Formula	Symmetry	Functional	Result
ZnMgCa	#14	DFT (r2SCAN)	Drude plasma frequency 3.91 eV; v_F,rms 5.03 ×10⁵ m/s; product of resistivity and mean free path 17.5 ×10⁻¹⁶ Ω m²; ħω_p,min 3.19 eV; ω_p,max 4.71 eV; figure of merit ρλ along the optimal transport axis 12.9 ×10⁻¹⁶ Ω m²
fcc La	Fm-3m	DFT (r2SCAN)	Drude plasma frequency 5.39 eV; v_F,rms 4.52 ×10⁵ m/s; product of resistivity and mean free path 8.12 ×10⁻¹⁶ Ω m²